DFT results

According to r2SCAN, NiPtGeSi in P2<sub>1</sub>/m has a bulk modulus of 168 GPa.

According to r2SCAN, MgNi<sub>2</sub>Ga in Fm-3m has a bulk modulus of 138 GPa.